Compound & Symmetry & System & Functional & Remark & Result \\
\hline
Ge-I & - & C at a substitutional site paired with Si at a substitutional site (C_Ge–Si_Ge), at the measured lattice, charge 0, C3v symmetry, local vibrational mode: the 2nd highest of 4, 2-fold degenerate & r²SCAN & - & share of the mode's kinetic energy (on the defect's C) 0.90; share of the mode's kinetic energy (on the defect's Si) 0.06 \\
4H-SiC & P63mc & B substituting for Si paired with Mg substituting for Si (B_Si–Mg_Si), 4H polytype, charge -1, C1 symmetry, local vibrational mode: the highest of 3, mostly of atoms other than the defect's B, in a phonon gap & r²SCAN & the ground state's spin is unsure & share of the mode's kinetic energy (on a C 1.76 Å from the defect's B, the higher in share of 2 such) 0.38; share of the mode's kinetic energy (on a C 1.76 Å from the defect's B, the lower in share of 2 such) 0.16; share of the mode's kinetic energy (on the defect's B) 0.09; share of the mode's kinetic energy (on a C 1.78 Å from the defect's B) 0.04 \\
wurtzite GaN & P63mc & Si on Ga's site next to Zn on Ga's site, charge 0, C1 symmetry, local vibrational mode: the 8th highest of 8, in a phonon gap & r²SCAN & - & share of the mode's kinetic energy (on the defect's Si) 0.37; share of the mode's kinetic energy (on an N 1.74 Å from the defect's Si) 0.16; share of the mode's kinetic energy (on an N 1.79 Å from the defect's Si, the higher in share of 2 such) 0.10; share of the mode's kinetic energy (on a nearby Ga) 0.08; share of the mode's kinetic energy (on an N 1.78 Å from the defect's Si) 0.04; share of the mode's kinetic energy (on an N 1.79 Å from the defect's Si, the lower in share of 2 such) 0.03 \\
HfZrO4 & Pc & N on O's site next to Y on Hf's site, polar orthorhombic phase, Hf and Zr in alternate (001) planes, charge +2, at a 3-fold site of O, C1 symmetry, local vibrational mode: the only one & r²SCAN & - & share of the mode's kinetic energy (on the defect's N) 0.65; share of the mode's kinetic energy (on an O 1.46 Å from the defect's N) 0.20; share of the mode's kinetic energy (on an O 1.47 Å from the defect's N) 0.13 \\